Simulation summary

* BeCo2O4 (Fd-3m, No. 227): r2SCAN+U+rVV10, harmonic softest zone-centre optic mode frequency (r²SCAN+U, negative when imaginary) 263 1/cm, max. phonon frequency at q = 0 (r2SCAN+U, without NAC) 725 1/cm, minimum phonon frequency over cell-doubling q-points calculated with r2SCAN+U (negative values indicate imaginary modes) 163 1/cm, imaginary soft-mode frequency from r2SCAN with a Hubbard U correction (most negative value, 0 if none) 0 1/cm, phonon ω_max (r2SCAN+U) 807 1/cm, mean phonon wavenumber at the r²SCAN+U level 514 1/cm
* BiScO3 (Pnma, No. 62): DFT (r2SCAN) total magnetic moment per atom 0.00 Bohr magnetons per atom
* Fe3Ni (P4/mmm, No. 123), (110) surface plane: DFT (r2SCAN) workfunction 4.69 eV
* Nd2AlTiO5N (P21/m, No. 11), (001) surface plane: r2SCAN+rVV10 surface energy γ 1.77 J/m²
* CoCr3RhO12 (P-1): r2SCAN+U heat of formation -1.44 eV per atom
* Hg3V2O6 (P-1, No. 2), carriers: holes: HSE06 with spin-orbit coupling where it matters, at 300 K hole density-of-states effective mass (HSE06) 3.07 m_0
* Sc2BO (Cmcm): DFT (r2SCAN) compression modulus 156 GPa
* GeIr2S3 (P21, No. 4), temperature: 300, grain: 20: Boltzmann equation in PET-MAD, on a structure that the potential relaxed and DFT didn't orientationally averaged lattice thermal conductivity κ_lat with grain-boundary scattering (d = 20 nm, T = 300 K, ML potential, BTE) 2.59 W/(m·K)